## Mg$_{2}$MnN$_{2}$ in Immm, orthorhombic, (103) surface
r2SCAN+rVV10 results
surface energy: 1.32 J/m2

## BaLaHf$_{2}$N$_{4}$ in P4mm, tetragonal, (001) surface
DFT (r2SCAN) results
surface energy: 0.59 J/m2

## Ba$_{4}$Zn$_{5}$As$_{4}$O$_{3}$ in Pmna, orthorhombic, (111) surface
DFT (r2SCAN) results
surface energy: 0.74 J/m2

## Ca3SiO in Pm-3m, (100) surface
r2SCAN+rVV10 results
surface energy: 1.17 J/m2

## Mo2Se3S in R3m, (01-18) surface
DFT (r2SCAN) results
remark: may be polar
surface energy: 0.66 J/m2

## Ca3PbO in P63/mmc, (11-21) surface
DFT (r2SCAN) results
surface energy: 0.91 J/m2

## Hf4SbN4Te in P-3m1, (0001) surface
DFT (r2SCAN) results
surface energy: 0.57 J/m2

## TaMo$_{5}$N$_{9}$ in Cm, monoclinic, (601) surface
DFT (r2SCAN) results
surface energy: 2.13 J/m2